Compound & Case & Functional & Remark & CTL (0/-1) referenced to the VBM of single-layer MoS$_{2}$ [eV] \\
\hline
S vacancy near the interface of amorphous HfO$_{2}$ on one-layer MoS$_{2}$ & depth 1.5 Å in the MoS$_{2}$ monolayer from interface 2, 3 Mo neighbours & r²SCAN+rVV10 & one site in one model; a broken-symmetry spin state; the same calculation in HSE06 missed its lab check & 1.31 \\